NbV2Te6 [C2/m] / r²SCAN+rVV10 / interlayer distance in the bulk crystal: 6.57 angstrom / shortest distance between atoms in adjacent layers: 3.65 angstrom
CuPdSbS3 [P212121, orthorhombic], point defect Pd_{Cu} / HSE06 hybrid DFT / (1+/0) donor level above the valence band: 0.16 eV / (1+/0) donor level below the conduction band: 1.18 eV / (0/1−) acceptor level above the valence band: 0.82 eV / (0/1−) acceptor level below the conduction band: 0.52 eV
Ti3AlN [Pm-3m], dilute Si solute / r2SCAN meta-GGA (remark: it replaces Al; with a chemical potential of -0.78 eV for the replaced atom) / dissolution energy from the elemental solute: -0.88 eV
GeTeSe [P1] / HSE06 hybrid DFT / theoretical band gap of the monolayer: 0.98 eV
GdGa0.5Al0.5O3 [Pnma, orthorhombic], randomly mixed alloy / r2SCAN meta-GGA / average magnitude of the local Gd spin moment (atomic spheres): 6.86 μ_B
MoS2 (molybdenum disulfide) [P63/mmc, hexagonal], point defect V_{S} / r²SCAN+rVV10 with HSE06 band edges (remark: The perfect crystal gains by a distortion that a defect or a carrier set off in another calculation, so it is probably unstable at 0 K, and these numbers are for the undistorted form) / (0/1−) acceptor level above the valence band: 1.36 eV / (0/1−) acceptor level below the conduction band: 0.38 eV / (1−/2−) double acceptor level above the valence band: 1.72 eV / (1−/2−) double acceptor level below the conduction band: 0.03 eV
MgO, Zn migration by the interstitial mechanism, rock-salt, charge +2 / r2SCAN meta-GGA (remark: this method missed its lab check) / migration energy for three-dimensional diffusion: 0.83 eV
ordered Ga0.5Al1.5O3 [R-3, rhombohedral], point defect V_{Ga} / r²SCAN with HSE06 band edges (remark: further charges may be stable) / 300 K emission peak width (FWHM) for capture of a CBM electron by the -2 charge state: 0.83 eV
ZrMnIr [Imma, orthorhombic], (001) facet, top layer 2 Mn, then Zr / r2SCAN meta-GGA / workfunction: 4.00 eV
α-quartz silica [P3221, trigonal], Mg_{Si}-S_{O} pair / HSE06 hybrid DFT (remark: Mg_Si–S_O(+3) has rearranged away from the named sites; Mg_Si–S_O(+3) may not be converged; the host may rearrange around Mg_Si–S_O(+3); the host may rearrange around Mg_Si(+1); a lower state of Mg_Si(+1) may be missing; S_O(+2) may not be converged; the host may rearrange around S_O(+2)) / complex binding energy ((Mg_{Si}-S_{O})³⁺ from Mg_{Si}¹⁺ + S_{O}²⁺, > 0 is attractive): 7.17 eV
wurtzite-stannite copper zinc germanium sulfide, point defect N_{S}, site 2a at 0 0.68 0.36 / r²SCAN with HSE06 band edges (remark: further charges may be stable) / number of unpaired spins in charge state 0: 1 / number of unpaired spins in charge state -1: 0.00
InGaZnO4 (IGZO) [P2/m, monoclinic], Al_{Ga}-N_{O} pair, an ordered alloy / HSE06 hybrid DFT (remark: Al_Ga–N_O(+5) may not be converged; N_O(+5) may not be converged) / complex binding energy ((Al_{Ga}-N_{O})⁵⁺ from Al_{Ga}⁰ + N_{O}⁵⁺, > 0 is attractive): -0.06 eV